AgSr4 (Fdd2) by GAM (remark: doubtful: it includes the strain energy of another functional's geometry) -> E_f 0.07 eV atom⁻¹
Al3ZnCa3Ge2 (P-62m) by r²SCAN -> DOS near EF (about ±0.2 eV) 0.307 states/eV per atom